Calculations on Y_Si in 3C-SiC with DD-RSH-CAM (remark: this method missed its lab check on levels) yield a PL FWHM (300 K, electron capture, initial charge 0) of 0.52 eV.